Simulation summary

the reaction Ru(tmm)(CO)2* → Ru(CO)2* + tmm* on Ru(10-11), tmm: trimethylenemethane by rev-vdW-DF2 -> stretched Ru-C bond length in the TS geometry (bond breaking) 3.15 angstrom, imaginary frequency of the transition state (magnitude, rigid slab) 112 cm-1, Bader charge on the adsorbate in the transition state (net) -0.69 e, ΔE$_{ZPE}$‡ for the forward reaction -0.03 eV